Ba3Si6O12N2 in #147
functional: HSE06
calculated VBM–CBM gap: 6.35 eV
expt.: optical gap 5.25 eV (powder, Tauc plot with exponent 1/2, diffuse reflectance)

Rb3La2PaS6 in #12
functional: HSE06
calculated VBM–CBM gap: 0.00 eV

SrSn2Br6·5H2O in #15
functional: HSE06
calculated VBM–CBM gap: 4.04 eV

Ag3Se2 in #113
functional: HSE06
calculated VBM–CBM gap: 0.00 eV

PdTa3S6 in P63/mcm
functional: HSE06
calculated VBM–CBM gap: 0.00 eV

Ba3TiTa4O15 in #7
functional: HSE06
calculated VBM–CBM gap: 3.89 eV

NaMgAsO4 in #82
functional: r2SCAN
calculated VBM–CBM gap: 4.66 eV

Ba3Sr2CaO6 in #12
functional: r2SCAN
calculated VBM–CBM gap: 2.97 eV